1. Ru3Nb5O16 in P-421m, species: O2: r²SCAN mean ΔE for complete O2 loss 6.82 eV per molecule, total releasable O2 content by weight 25.0 %